Computed values

alpha-MgPd3, Cd incorporated on the Pd sublattice (Cd_Pd) (site 1 of 3), 4.17% Cd doping
functional: PBEsol
remark: doubtful
DOS within ~0.4 eV of E_F: 0.628 states/eV per atom

Sn3Ge5CSi3 (P3m1)
functional: optB86b-vdW
DOS within ~0.4 eV of E_F: 0.101 states/eV per atom